DFT results

| Compound | Symmetry | System | Functional | Seebeck coefficient at 900 K and a carrier concentration of 1e+18 cm⁻³ [μV/K] | Seebeck coefficient at 900 K and a carrier concentration of 1e+19 cm⁻³ [μV/K] | Seebeck coefficient at 900 K and a carrier concentration of 1e+20 cm⁻³ [μV/K] | Seebeck coefficient at 900 K and a carrier concentration of 1e+21 cm⁻³ [μV/K] |
|---|---|---|---|---|---|---|---|
| NaBN2H6 | P21/c | electrons | HSE06 + SOC | -728 | -530 | -333 | -144 |